When CH3CH(CH3)OH(a) → CH3C(CH3)OH(a) + H(a) on the Ru(0001) surface with a preadsorbed fluorine density of 11.8 atoms/nm² (slab area 1.02 × 10⁻¹⁴ cm² per cell) is calculated with harmonic transition-state theory on rev-vdW-DF2 (remark: this method missed its lab check on clean surfaces' barriers; the barrier may be too high, as the path starts above the reactants' lowest state; the barrier may be too low, as DFT didn't follow the whole path; any barrier to entering the layer is left out; may be too fast, as any rise to the separated fragments isn't counted), the log10 of the probability of reaction per impinging gas molecule at 300 °C, provided the layer does not block it is -2.4.